Calculated properties

Q: What does DFT (PBEsol) give for a (100)-oriented tetragonal ordered Al0.2Sc0.8N surface (space group I4/m) (10.4 Å slab)?
A: The average nearest-neighbour interatomic distance is 2.087 Å, the film thickness t from the outermost nuclear positions is 9.802 Å and the shortest interatomic distance is 1.966 Å.

Task: estimate the DFT (PBEsol) result for the (010) surface of FeNiB (space group Ima2) (10.0 Å film).
Answer: average nearest-neighbour interatomic distance 2.038 Å, film thickness t from the outermost nuclear positions 9.045 Å and shortest interatomic distance 1.886 Å

Task: estimate the rev-vdW-DF2 result for a freestanding sheet of monoclinic Fe2PAsSe6 (space group Cm) (thickness 1 layer).
Answer: average nearest-neighbour interatomic distance 2.315 Å, z_max − z_min of the atomic positions 3.089 Å and unit-cell edge length a 6.225 Å

Q: What does DFT (PBE) give for a (110)-oriented zircon-type CrCaO4 surface (10.4 Å slab) (remark: doubtful)?
A: The average nearest-neighbour interatomic distance is 1.776 Å, the film thickness t from the outermost nuclear positions is 9.743 Å and the shortest interatomic distance is 1.643 Å.

Q: What does r2SCAN meta-GGA give for a (100)-oriented orthorhombic ordered Ga0.2Al0.8Sb surface (space group Imm2) (6.5 Å slab)?
A: The average nearest-neighbour interatomic distance is 2.662 Å, the film thickness t from the outermost nuclear positions is 4.872 Å and the shortest interatomic distance is 2.642 Å.

Task: estimate the PBE+D3(BJ) result for a freestanding sheet of monoclinic WNbS2Se2 (space group Pm) (thickness 1 layer).
Answer: average nearest-neighbour interatomic distance 2.462 Å, z_max − z_min of the atomic positions 3.330 Å, unit-cell edge length a 3.310 Å and unit cell dimension b 5.729 Å

Q: What does DFT (PBEsol) give for a (11-20)-oriented hexagonal NbSiC2 surface (space group P6_3mc) (6.4 Å slab)?
A: The average nearest-neighbour interatomic distance is 1.877 Å, the film thickness t from the outermost nuclear positions is 4.641 Å and the shortest interatomic distance is 1.780 Å.

Q: What does DFT (PBEsol) give for a (010)-oriented monoclinic ordered InP0.5As0.25Sb0.25 surface (space group Cm) (8.6 Å slab)?
A: The average nearest-neighbour interatomic distance is 2.577 Å, the film thickness t from the outermost nuclear positions is 7.622 Å and the shortest interatomic distance is 2.523 Å.

Task: estimate the DFT (PBEsol) result for the (11-20) surface of CoNi (space group P-6m2) (4.9 Å film).
Answer: average nearest-neighbour interatomic distance 2.371 Å, film thickness t from the outermost nuclear positions 3.534 Å and shortest interatomic distance 2.347 Å

Q: What does DFT (PBEsol) give for a (11-20)-oriented rhombohedral ordered Cd0.5Zn0.5S0.5Se0.5 surface (space group R3m) (10.0 Å slab)?
A: The average nearest-neighbour interatomic distance is 2.388 Å, the film thickness t from the outermost nuclear positions is 8.864 Å and the shortest interatomic distance is 2.280 Å.

Q: What does DFT (PBE) give for a (11-20)-oriented O3-FeNaO2 surface (7.6 Å slab) (remark: not the ground state)?
A: The average nearest-neighbour interatomic distance is 1.994 Å, the film thickness t from the outermost nuclear positions is 6.637 Å and the shortest interatomic distance is 1.794 Å.

Task: estimate the DFT (PBEsol) result for a (110)-oriented bcc In surface (15.8 Å slab).
Answer: average nearest-neighbour interatomic distance 3.193 Å, film thickness t from the outermost nuclear positions 13.08 Å and shortest interatomic distance 3.179 Å

Task: estimate the DFT (PBEsol) result for the (11-20) surface of MnBi (space group P63/mmc) (4.2 Å film).
Answer: average nearest-neighbour interatomic distance 2.717 Å, film thickness t from the outermost nuclear positions 2.844 Å and shortest interatomic distance 2.717 Å

Task: estimate the DFT (PBEsol) result for a (100)-oriented rutile GeO2 surface (space group P4_2/mnm) (4.4 Å slab).
Answer: average nearest-neighbour interatomic distance 1.821 Å, film thickness t from the outermost nuclear positions 4.108 Å and shortest interatomic distance 1.819 Å

Q: What does DFT (PBE) give for the (010) surface of W2GeSi3 (space group Amm2) (6.9 Å film)?
A: The average nearest-neighbour interatomic distance is 2.543 Å, the film thickness t from the outermost nuclear positions is 5.189 Å and the shortest interatomic distance is 2.478 Å.

Task: estimate the DFT-LDA result for a (11-20) slab of trigonal NiCuIn intermetallic (space group P3m1) (8.4 Å slab).
Answer: average nearest-neighbour interatomic distance 2.494 Å, film thickness t from the outermost nuclear positions 7.112 Å and shortest interatomic distance 2.418 Å

Task: estimate the DFT (PBEsol) result for a (110)-oriented L21 SnMnNi2 surface (8.4 Å slab).
Answer: average nearest-neighbour interatomic distance 2.504 Å, film thickness t from the outermost nuclear positions 6.908 Å and shortest interatomic distance 2.453 Å

Q: What does DFT (PBEsol) give for the (010) surface of Cu2SnS3 (space group Cc) (17.2 Å film)?
A: The average nearest-neighbour interatomic distance is 2.287 Å, the film thickness t from the outermost nuclear positions is 15.64 Å and the shortest interatomic distance is 2.199 Å.

Task: estimate the DFT (PBE) result for the (110) surface of SnSb (space group P4/mmm) (8.7 Å film).
Answer: average nearest-neighbour interatomic distance 2.941 Å, film thickness t from the outermost nuclear positions 7.048 Å and shortest interatomic distance 2.908 Å

Q: What does DFT (PBE) give for the (11-20) surface of Sn2GeSeTe2 (space group P3m1) (6.5 Å film)?
A: The average nearest-neighbour interatomic distance is 2.739 Å, the film thickness t from the outermost nuclear positions is 4.391 Å and the shortest interatomic distance is 2.564 Å.

Q: What does DFT (PBE) give for a (110)-oriented orthorhombic ordered Zr0.5Ti0.5Si2 surface (space group F222) (4.3 Å slab)?
A: The average nearest-neighbour interatomic distance is 2.477 Å, the film thickness t from the outermost nuclear positions is 3.057 Å and the shortest interatomic distance is 2.399 Å.

Q: What does DFT (PBEsol) give for a (111)-oriented α′-InAg3 surface (9.6 Å slab)?
A: The average nearest-neighbour interatomic distance is 2.902 Å, the film thickness t from the outermost nuclear positions is 7.626 Å and the shortest interatomic distance is 2.894 Å.

Task: estimate the DFT (PBEsol) result for a (110)-oriented chalcopyrite MgSiAs2 surface (6.3 Å slab).
Answer: average nearest-neighbour interatomic distance 2.388 Å, film thickness t from the outermost nuclear positions 4.992 Å and shortest interatomic distance 2.242 Å

Q: What does DFT (PBE) give for a (001) slab of orthorhombic tantalum niobium silicide (Ta2NbSi6) (space group C222) (13.2 Å slab)?
A: The average nearest-neighbour interatomic distance is 2.593 Å, the film thickness t from the outermost nuclear positions is 11.19 Å and the shortest interatomic distance is 2.544 Å.